Simulation summary

Within HSE06 ΔSCF on r2SCAN+rVV10 geometries, a Zr atom (in Br3Zr; bonded to 3 Br, and to 3 O of the surface) of the adsorbed product of the step O-H* + ZrBr4 → O-ZrBr3* + HBr on hydroxyl-covered monoclinic ZrO2(-111) with a bridging OH density of 4.5 × 10¹⁴ cm⁻² (surface coverage 0.75 nm⁻²) (remark: not checked against measurements; the product may have lower forms; less sure for a transition metal in a compound) is found to have a zirconium 3d5/2 core-electron binding energy shift (ΔCEBE) from Zr bonded to 4 Br in gaseous ZrBr4 of -2.31 eV.